Calculated properties

At the r2SCAN+rVV10 level, LiGeAsTe3 in P3m1 shows a cell volume per atom of 25.7 Å^3/atom.
At the r2SCAN+rVV10 level, CsTlF2 in C2/c shows a cell volume per atom of 23.7 Å^3/atom.
According to r2SCAN+rVV10, K2MoSe4 in Pnma has a volumetric mass density of 3.82 g cm⁻³, a decomposition energy ΔE_d (compound minus competing phases) of 8 meV atom⁻¹ and an atomization energy per atom of 3.61 eV/atom.
At the DFT (LDA) level, LuTa3C3N in P4/nmm shows a cell volume per atom of 11.1 Å^3/atom.
At the PBEsol, harmonic level, Mg2CdIn in Fm-3m shows a lowest Γ-point optical phonon frequency (PBEsol, negative if imaginary) of 78 cm^-1, an ω_max(Γ) (PBEsol, no NAC) of 179 cm^-1, a lowest phonon frequency at cell-doubling q-points (PBEsol, negative if imaginary) of -35 cm^-1, an ω of the most unstable phonon (PBEsol, imaginary given as negative, 0 if none) of -35 cm^-1 and a maximum lattice vibrational frequency at the PBEsol level of 210 cm^-1.
At the DFT (r2SCAN) level, dicobalt phosphide in Fm-3m shows an electrical resistivity due to phonon scattering at 300 K in the direction of highest conductivity, calculated with r²SCAN of 4.59 uOhm cm, a maximum-to-minimum directional resistivity ratio from the r²SCAN functional of 1, a resistivity due to phonon scattering at 77 K, calculated with Ziman's formula of 0.41 uOhm cm, a r2SCAN relative temperature coefficient of the electron-phonon resistivity, d(ln ρ)/dT, at 300 K of 0.41 % per K, a Drude relaxation time at 300 K (r2SCAN) of 30.0 fs and a plasma energy ħω_p (r2SCAN) of 5.96 eV.
At the vdW-DF3-opt2 level, PtSnS in R3 shows a cell volume per atom of 19.5 Å^3/atom.
According to DFT (r2SCAN), SrLaFe2N3 in C2 has a total magnetic moment per atom of 0.00 μB/atom.
At the DFT (r2SCAN) level, PaGeSb in P4/nmm shows a cell volume per atom of 24.8 Å^3/atom.
At the DFT (r2SCAN) level, LaNiAsH in P3m1 shows a volumetric mass density of 7.13 g cm⁻³, a decomposition energy ΔE_d (compound minus competing phases) of -30 meV atom⁻¹, an atomization energy per atom of 4.46 eV/atom and a N(E_F) of 0.35 per eV per atom.
According to r2SCAN+rVV10, YAgS2 in R-3m has an E_f of -1.54 eV/atom.
At the HSE06, of the electrons alone, at long wavelengths level, Ta2Pd2GaAl in P-4m2 shows a n_max − n_min of 0.013 and a refraction index of 4.750.